Simulation summary

rhombohedral MnAg₂TeO₆ (R3) was studied in r2SCAN+U+rVV10, where its theoretical bandgap energy equals 1.38 eV. Within r2SCAN+rVV10, Li5Ga11Sb6SiSe9S3 (P1) is found to have a net spin moment of 0.00 μB per atom. V_{Se}× in monoclinic Sr₅NaGeSe₅ (Cm) (under selenium-rich conditions) was studied in r2SCAN, where its defect formation enthalpy ΔH_f equals 4.29 eV. tetragonal TaThBa₂O₆ (I4/m) was studied in r2SCAN, where its ΔE_f equals -3.32 eV atom⁻¹. Within r2SCAN, trigonal Be₁₃Ba (P3̄) is found to have a bulk elastic modulus of 76 GPa. Within r2SCAN, MnTi7O16 (P21/m) is found to have a crystal density of 3.98 g cm⁻³, an E_hull (compound itself excluded from the hull) of 16 meV per atom and an E_coh of 6.54 eV atom⁻¹. Within r2SCAN, orthorhombic Pt₆Pd₂Hf (Immm) is found to have a net spin moment of 0.00 μB per atom. Within optB86b-vdW, monoclinic Bi₂PbO₄ (P2₁) is found to have a crystal density of 8.96 g cm⁻³ and an E_hull (compound itself excluded from the hull) of 40 meV per atom.